MgCN₂ (R-3m), (11-20)-plane biaxial strain: +2% by r2SCAN meta-GGA -> wavenumber of the lowest-lying optical phonon at the Brillouin zone centre (negative if imaginary) 241.6 cm⁻¹, phonon thermal conductivity κph in the plane normal to c at 300 K 19.14 W/mK
Al₃PSb₂ (I-4m2), (110)-plane biaxial strain: -0.5% by DFT (PBEsol) -> wavenumber of the lowest-lying optical phonon at the Brillouin zone centre (negative if imaginary) 56.90 cm⁻¹, isotropic average of the lattice thermal conductivity tensor at 300 K 22.19 W/mK, phonon thermal conductivity κph in the plane normal to c at 300 K 24.89 W/mK, lattice thermal conductivity (κxx + κyy + κzz)/3 at 300 K with one isotope per element 22.48 W/mK